Simulation summary

Task: estimate the r2SCAN+rVV10 result for Hf0.5Zr0.5O2 in the polar orthorhombic Pca2_1 structure with Gd replacing 6.25% and Si replacing 3.12% of the cations, charge-balanced by vacancies on 1.56% of the O sites (zero external stress, single Zr15Hf14Gd2SiO63 SQS cell, concerted ferroelectric switching via tetragonal geometry).
Answer: mean anion–cation relative displacement 0.473 Å and average effective charge carried by an anion during switching -1.97 e

Task: estimate the PBEsol (partly with r2SCAN force constants) + T-matrix and Boltzmann transport result for chlorine on the carbon site in 3C-SiC (+1 charge state, 1 × 10²⁰ defects per cm³, excluding phonon scattering by free carriers) (remark: the same calculation in r2SCAN missed its lab check on dopants that give free carriers; may not be converged in the phonon mesh; from a small supercell, whose images affect the defect strongly).
Answer: lattice thermal conductivity at 300 K with defect scattering from the mass difference only 350 W m-1 K-1